Computed values

When Nb3SiB (Cmcm) is calculated with r²SCAN, the elastic constant (C44) is 125 GPa, the elastic constant (C55) is 138 GPa and the elastic constant (C66) is 154 GPa.
We ran r²SCAN on Au3 Ga2 Mg3 (C2/m) and found that its elastic constant (C11) is 134 GPa, its elastic constant (C12) is 69.3 GPa, its elastic constant (C13) is 47.9 GPa, its elastic constant (C22) is 91.1 GPa, its elastic constant (C23) is 76.7 GPa and its elastic constant (C33) is 123 GPa.
We ran r2SCAN+U on marsturite (NaCaMn3Si5O14(OH)) and found that its elastic constant (C11) is 179 GPa, its elastic constant (C12) is 67.1 GPa, its elastic constant (C13) is 51.2 GPa, its elastic constant (C22) is 184 GPa, its elastic constant (C23) is 68.9 GPa and its elastic constant (C33) is 216 GPa.
When BaPdBi2 (Cmcm) is calculated with r2SCAN+rVV10, the elastic constant (C44) is 18.3 GPa, the elastic constant (C55) is 18.7 GPa and the elastic constant (C66) is 22.8 GPa.
When La1 Sc2 Te4 (Cmcm) is calculated with r2SCAN+rVV10, the elastic constant (C44) is 16.5 GPa, the elastic constant (C55) is 33.6 GPa and the elastic constant (C66) is 43.2 GPa.
When Cu6GeWS8 (P63mc) is calculated with r²SCAN, the elastic constant (C11) is 104 GPa, the elastic constant (C12) is 48.5 GPa, the elastic constant (C13) is 42.5 GPa, the elastic constant (C33) is 121 GPa and the elastic constant (C44) is 25.5 GPa.
When Ga2 Pt1 Rh2 (P-3m1) is calculated with r²SCAN, the elastic constant (C11) is 278 GPa, the elastic constant (C12) is 152 GPa, the elastic constant (C13) is 132 GPa, the elastic constant (C33) is 270 GPa, the elastic constant (C44) is 51.0 GPa and the elastic constant (C14) is -9.5 GPa.
When Sr6Ge5N2 (Pmmn) is calculated with r²SCAN, the elastic constant (C44) is 26.3 GPa, the elastic constant (C55) is 31.5 GPa and the elastic constant (C66) is 38.6 GPa.